DFT results

an interstitial O2 molecule in amorphous In-Ga-Zn oxide (In:Ga:Zn = 2:1:3) was studied in DD-PBE0 (remark: a learned potential made the glass; not checked against measurements, and a related check on crystals missed), where its standard deviation over sites beside voids of the transition level (0/-1) equals 0.30 eV and its standard deviation over sites beside voids of the transition level (-1/-2) equals 0.34 eV.